Computed values

beta-Si3N4 (P6_3/m, No. 176), Sb replacing N, charge -1, spin 1/2, on the N site with 3 Si at a mean 1.74 Å, about Cs symmetry, nucleus: N with 3 Si at 1.73 to 1.77 Å, 3.09 Å from the atom with the most spin by PBEsol on HSE06 geometries (remark: this charge is never the stable one) -> ¹⁴N isotropic hyperfine coupling constant 23.6 MHz, ¹⁴N dipolar HFCC A_dip (A∥ = A_iso + 2A_dip) 1.66 MHz, ¹⁴N quadrupole coupling constant e²qQ/h -2.10 MHz, N↑ − N↓ in the atom's Voronoi cell 0.054 electrons